clean α-Al₂O₃(1-102) surface, surface Al atom (bonded to 5 O, and to S of the adsorbate; level with the adsorbate-free surface's top heavy atom) beside reacted H2S (split into SH (on Al) and H (on O)), coverage = 0.82/nm2
functional: r2SCAN ΔSCF on r2SCAN+rVV10 geometries
remark: its lab check passed, but had no case like this; other products may be lower
Al 2p3/2 core-level shift with respect to the substrate line: -0.18 eV
initial-state contribution to the Al 2p3/2 core-level shift relative to the substrate peak: -0.20 eV
final-state contribution to the Al 2p3/2 core-level shift relative to the substrate peak: 0.02 eV

AlN(0001), with OH on three in four of the top Al atoms and H2O on the rest, Al atom (bonded to 3 Cl, and to 3 O of the surface) of intact adsorbed AlCl3, coverage 1.00 per nm²
functional: HSE06 ΔSCF on r2SCAN+rVV10 geometries
remark: its lab check passed, but had no case like this; the slab has an unscreened polarization field; the surface is metastable, as it has a lower form; the slab's own field lowers the top's lines by roughly 0.55 eV against the substrate's; a bond of the surface opens
Al 2p3/2 core-level shift with respect to the substrate line: 0.78 eV